Calculated properties

compound & symmetry & system & method & remark & isotropic hf interaction constant a of ⁶⁹Ga [MHz] & dipolar hyperfine coupling T(⁶⁹Ga) (A∥ = A_iso + 2T) [MHz] \\
\hline
wurtzite GaN & #186 & ruthenium atom occupying a gallium lattice site, charge 0, spin 1/2, about Cs symmetry, nucleus: Ga with 4 N at 1.94 to 1.95 Å, 3.17 Å from the atom with the most spin, mean of 2 alike & r2SCAN on HSE06 geometries & the isotropic part lacks core polarization; in a test radical the isotropic part was over 25% off the all-electron value & -21.0 & 1.53 \\